| Formula | Space group | Case | Theory | Remark | Result |
|---|---|---|---|---|---|
| amorphous multicomponent oxide with In, Ga and Zn cations in a mole ratio of 2:2:1 | - | In atom (bonded to 4 O at 2.05 to 2.20 Å), defect-free, quenched sample 7 | LAK on r²SCAN geometries | such values missed their lab check, which had only other elements; a learned potential made the glass | nuclear quadrupole interaction constant C_Q(¹¹⁵In) 297 MHz |
| β-Si3N4 | P6_3/m | Sn_{Si}, charge -1, spin 1/2, about Cs symmetry, nucleus: Si with 4 N at 1.68 to 1.76 Å, 3.07 Å from the atom with the most spin, mean of 2 alike | HSE06 | this charge is never the stable one; the isotropic part lacks core polarization | eigenvalue of A(²⁹Si) closest to zero 6.39 MHz; middle principal silicon-29 HFC value by magnitude 7.49 MHz; largest-magnitude principal value of the ²⁹Si hyperfine tensor 8.10 MHz |
| InBrI⁺ + Br + 2e⁻ channel in electron ionization of gaseous InBr2I | - | - | ωB97M-V//ωB97X-D3(BJ) | not checked against measurements | Eth (thermochemical, 0 K) 10.67 eV |
| the aqueous conversion of [RuO2(H2O)4]²⁺ (octahedral, triplet) to [RuO2(H2O)4]²⁺ (octahedral, singlet) | - | - | r²SCAN-D4/SMD//B3LYP-D4 with no outer waters | not checked against measurements | standard Gibbs energy change at 25 °C 16.1 kJ/mol |
| zinc-blende AlP | F-43m | Si_{Al}, charge +1, no free-carrier scattering, 1e20 defects/cm³ | HSE06 (partly with r²SCAN force constants) + T-matrix and Boltzmann transport | the same calculation in r2SCAN missed its lab check on dopants that give free carriers | LTC at 300 K with the defect modelled solely by its mass difference ΔM 105 W m-1 K-1 |
| monoclinic ZrO2 | P21/c | interstitial N, charge +2, spin 1/2, about C1 symmetry, nucleus: O with 1 N at 1.36 Å and 3 Zr at 2.26 to 2.44 Å, 1.36 Å from the atom with the most spin | HSE06 | - | atomic p spin population ρp (PAW sphere) 0.086 electrons |
| zincite (ZnO) | - | F_{O}–N_{O} center, charge +1, spin 1/2, about Cs symmetry, nucleus: Zn with 1 N at 1.94 Å and 3 O at 1.98 to 1.99 Å, 1.94 Å from the atom with the most spin | PBEsol on HSE06 geometries | the isotropic part lacks core polarization | a_iso(⁶⁷Zn) -17.9 MHz; axial hyperfine parameter b(⁶⁷Zn) (where A∥ = a + 2b) -3.01 MHz |
| *AlH(CH3)2Br → *AlH(CH3)Br + *CH3 on the Al-terminated (110) facet of Al3Ta | - | - | RPBE//rev-vdW-DF2 | this method puts whole depositions too far uphill | reaction energy with each species adsorbed separately -0.24 eV |
| hydroxylated β-Ga2O3(010), with 5.8 terminal OH and 5.8 bridging OH per nm², after replacing 2.9 OH per nm² by Br | - | reaction OH(surface) + HBr(g) → Br(surface) + H2O(g), 1.37 nm² cell | rev-vdW-DF2//r²SCAN+rVV10 | not checked against measurements | cumulative average reaction energy up to this coverage, starting from zero -0.63 eV; coverage-averaged reaction energy, 0.7 nm⁻² → this coverage -0.63 eV |
| OSG (SiCOH) with one methyl group per three Si atoms (modeled as Si30C10O55H30) | - | reaction Si-CH3 + NH3 → Si-NH2 + CH4 of one molecule with one Si-CH3 bond, at one 1.83 Å bond picked for a low transition state, with the attacked Si bonded to 3 O and 1 C, and the leaving C to 3 H and 1 Si at angles of 110°, 111° and 112° to the bond | r²SCAN+rVV10 | this method missed its lab check on reaction energies; the glass is a bond-switching model | ΔrG at 25 °C and gas partial pressures of 1 bar each, with the by-product released as a gas -0.79 eV; ΔrG at 400 °C and gas partial pressures of 1 bar each, with the by-product released as a gas -0.75 eV; ΔrG at 900 °C and gas partial pressures of 1 bar each, with the by-product released as a gas -0.71 eV |
| am-InGaZnO4 | - | O atom (bonded to 3 Ga; 3.84 Å from the defect) at an O vacancy holding one H (charge +1; as H on metal; the missing O was bonded to 2 Ga and 1 Zn; nearest metals Ga at 1.8 Å, Zn at 2.0 Å, Ga at 2.8 Å, Zn at 3.2 Å and In at 3.3 Å) | r²SCAN | not checked against measurements; a learned potential made the glass; without the cell's charged background, about 0.2 eV higher per unit of positive charge; with the core hole its sign may differ | O 1s BE shift (initial state only) vs. mean O BE of the defect-free film 0.60 eV; initial-state oxygen 1s core-electron binding energy minus that of the same atom without the defect 0.14 eV |
| isolated P⁰–V⁰ atom pair | - | lowest electronic state found, spin-unrestricted | scalar-relativistic LDA | unlike r2SCAN's | Nα − Nβ at R = 1.4 Å 2 |
| near-interfacial V_O defect with one F atom added, a-SiO2 on a-InGaZnO4 | - | 2.2 Å into the amorphous InGaZnO4 from interface 1 | HSE06 | one site in one model; not checked against measurements | binding energy of F relative to interstitial F at 5.1 Å into the amorphous InGaZnO4, positive for bound, EF at the a-InGaZnO4 CBM 2.04 eV |
| otherwise H-covered 4H-SiC(000-1) | - | reaction C2H4(g) → C2H4* (addition to dangling bonds; one C atom bonds to the bare site) at a bare C atom, a neighbouring C bears H, 0.98 nm² cell | HSE06-D3(BJ)//r²SCAN+rVV10 | r2SCAN+rVV10 missed its lab check on barriers | Ea from the adsorbed state 0.12 eV; ETS − E(separated reactants) -0.14 eV; reverse activation energy 0.88 eV; energetic span δE, max(Ej − Ei) with state j after state i 0.12 eV |
| second transition state in the aqueous cleavage of the Si-O bond of Si(CH3)3-OSi(OH)3 (a cluster model of a silylated oxide or low-k film) by HF | - | 3 further explicit waters, etchant at 1 mol/L, associative path; at this point: Si-O breaks and 2 H transfers | B3LYP-D4/C-PCM | - | interatomic distance r(Si-O) for the bond to the departing group 1.927 angstrom; magnitude of the imaginary frequency ν‡ 422 cm^-1 |
| the gas-phase dissociative ionization e⁻ + Rh(hfac)(CO)2 → Rh(CO)2⁺ + hfac + 2 e⁻ | - | hfac: hexafluoroacetylacetonato | B2GP-PLYP-D3(BJ)//ωB97X-D3(BJ) | not checked against measurements; a ground state's spin is unsure | Eth (thermochemical, 0 K) 12.61 eV |
| amorphous In-Ga-Zn oxide (In:Ga:Zn = 1:1:2) | - | In atom (bonded to 5 O; 2.65 Å from the defect) at interstitial H (charge +1; as a hydroxyl; nearest metals Zn at 2.3 Å, In at 2.6 Å, In at 2.8 Å, Ga at 2.8 Å and Zn at 3.3 Å) | r²SCAN | not checked against measurements; a learned potential made the glass; without the cell's charged background, about 0.2 eV higher per unit of positive charge; with the core hole its sign may differ | In 1s BE shift (initial state only) vs. mean In BE of the defect-free film -0.08 eV; initial-state indium 1s core-electron binding energy minus that of the same atom without the defect 0.14 eV |
| CF3CO adsorbed on Ir(111) | - | - | RPBE//rev-vdW-DF2 | the same calculation in rev-vdW-DF2 missed its lab check | formation energy (gas-phase reference states: H2O, CH4, HF, H2) 4.97 eV |
| Ti3AlC2 | P6_3/mmc | - | HSE06 | not checked against measurements | ρ₀λ product along a (constant mean free path approximation) 14.9 ×10⁻¹⁶ Ω m²; ρ₀λ product along c (constant mean free path approximation) 65.2 ×10⁻¹⁶ Ω m²; (ρ₀λ)_avg, average over transport directions, constant mean free path 20.1 ×10⁻¹⁶ Ω m² |
| bare Cu(111) | - | ordered monolayer of the thiol C6H6S (R-SH → RS* + ½ H2, R = phenyl), 5.21 molecules per nm², 2 per cell | r²SCAN+rVV10 on rev-vdW-DF2 geometries | this kind of calculation missed its lab check; without the metal adatoms that real thiolates bind; such changes were mostly too negative | WF shift vs. uncoated substrate -1.65 eV |
| heavily doped InAs (F-43m) with 3.7% substitution of In by Si ([Si] = 6.6×10²⁰ cm⁻³) | - | periodic array of neutral dopants, at the undoped r2SCAN+rVV10 lattice, no spin-orbit coupling | LAK on r²SCAN geometries | not checked against measurements; the band is ill-defined at some k-points | carrier group velocity at the Fermi surface divided by that of the pristine host band, corrected for the array's zone folding 0.90; retained spectral weight (unfolded band, Fermi surface) 78 %; silicon admixture in the band at the Fermi energy 3.7 %; contribution of the replaced host atom to the band at the Fermi surface before doping 2.4 % |
| the gas-phase reaction [ZnClBr]2 → 2 ZnClBr | - | - | ωB97M(2)//PBE0-D3(BJ) | not checked against measurements | heat of dissociation at 298 K 86.4 kJ/mol |
| H2Se/CoSi2(111) adsorption system, bare substrate with Si-Co-Si trilayer termination | - | coverage 0.91 per nm², reacted: split into SeH (on Co and Si) and H (on Co), 1 Se-H bond opened | RPBE | not checked against measurements; other products may be lower | reactive adsorption energy from the gas (negative if exothermic) -1.38 eV |
| alpha-quartz SiO2 | P3_221 | B_{i}, charge +1, C1 symmetry, local vibrational mode: the 3rd highest of 3, mainly a stretch of O-B, in a phonon gap | RPBE at r²SCAN's lattice | its lab check passed, but had no case like this; the structure may be metastable in r2SCAN; may lie within the host's longitudinal optical band | vibrational frequency in the harmonic approximation 891 cm^-1 |
| the reaction Rh(EtCp)(chd)* + O* → Rh(chd)* + cyclo[C(CH2CH3)(O)CHCHCHCH]* on Rh(211) | - | chd: 1,3-cyclohexadiene | rev-vdW-DF2 | this method missed its lab check; a much lower path may exist; only an estimate, as no saddle converged | activation barrier from reactants adsorbed at infinite separation 2.59 eV |
| gas-phase reaction SiH3(NSi2H6) + NH3 → SiH3(NH2) + disilazane | - | NSi2H6: disilylamido | ωB97M-V//PBE0-D3(BJ) | not checked against measurements | reaction enthalpy ΔHr at T = 298 K 14.3 kJ/mol; Gibbs free energy of reaction at 298 K and 1 bar 7 kJ/mol; Gibbs free energy of reaction at 500 K and 1 bar 1 kJ/mol; Gibbs free energy of reaction at 700 K and 1 bar -4 kJ/mol |
| adsorbate-free Mo(110) | - | C atom (in C4H10Al; bonded to 2 H, C and Al) of reacted AlEt3 (split into C4H10Al (on Mo) and C2H5 (on Mo)), coverage 0.89 per nm² | PBEsol ΔSCF on r²SCAN+rVV10 geometries | its lab check passed, but had no case like this; other products may be lower | binding energy Eb of the carbon 1s level with respect to the Fermi energy after calibration to one experimental line 283.68 eV |
| polar orthorhombic (Pca21) HfO2 with Sr on 3.12% of the cation sites and compensating vacancies on 1.56% of the O sites | - | (111) film at 0% biaxial strain, one quasi-random Hf31SrO63 cell | r²SCAN+rVV10 | - | volume per cation 33.36 Å3; average anion off-centering along the polar direction, relative to the fluorite sites 0.282 angstrom; σ∥ (mean in-plane stress, tensile positive) 0.0 GPa |
| oxygen interstitial (O_i) in a-In-Ga-Zn-O with In:Ga:Zn = 3:1:2 | - | mean over sites | r²SCAN | a learned potential made the glass; not checked against measurements, and a related check on crystals missed; the RPA puts such levels lower in energy | transition level (0/2-) below Ec 0.58 eV |
| the reaction AlHF* → AlH* + F* on Al-terminated RuAl(100) | - | - | r²SCAN+rVV10//rev-vdW-DF2 | this method puts whole depositions too far uphill | reaction energy with each species adsorbed separately 0.44 eV |
| amorphous In-Ga-Zn oxide (In:Ga:Zn = 5:1:3) | - | O atom (bonded to 2 In and 1 Ga; 2.73 Å from the defect) at interstitial H (charge -1; as H on metal; nearest metals Zn at 1.7 Å, In at 1.8 Å, Zn at 2.6 Å, Zn at 3.1 Å and Ga at 3.2 Å) | HSE06 on r²SCAN geometries | such values missed their lab check; a learned potential made the glass; usually not the lowest form at this charge | C_Q (e²qQ/h) of ¹⁷O 5.05 MHz |
| ferroelectric LiNbO3 | R3c | In on Nb's site | HSE06 | a charge may not be stable; the host's gap is unsure | triple donor level (3+/2+) above Ev 1.14 eV; triple donor level (3+/2+) below Ec 4.09 eV; double donor level (2+/+) above Ev 1.30 eV; double donor level (2+/+) below Ec 3.93 eV |